When a shorted capacitor of wurtzite Al0.67Sc0.33N (0001) on Ti-ended TiN(111) and under Ru(0001) (8 cation planes thick, ordered alloy with zigzag chains of the rarer cation, rock-salt TiN and hcp Ru strained to fit the film, abrupt single-domain model) is calculated with r2SCAN+rVV10 (remark: not checked against measurements), the lower principal strain of the bottom electrode to fit the film (positive if tensile) is -5.6 %, the higher principal strain of the bottom electrode to fit the film (positive if tensile) is -5.1 %, the lower principal strain of the top electrode to fit the film (positive if tensile) is 4.4 % and the higher principal strain of the top electrode to fit the film (positive if tensile) is 4.9 %.